magnesium diffusing along a symmetric Σ3 (112)[1-10] tilt grain boundary in BCC molybdenum
functional: PBEsol
remark: the same calculation in r2SCAN missed its lab check
segregation energy from its most stable site in bulk Mo (negative if bound): 0.02 eV